Simulation summary

ZrHf3O8 (#38), +1.6% strain along [100], no Poisson relaxation by optB88-vdW → calculated band gap 4.3 eV
Hf2Se3S, sheet, -0.8% uniaxial strain along a shortest lattice vector by PBE → ionization potential 5.6 eV